Simulation summary

Calculations on Ga2AlSb3 (#119) (-1% biaxial strain in the (001) plane) with PBEsol yield a lattice constant a of 4.300 Å and a lattice constant c of 18.51 Å.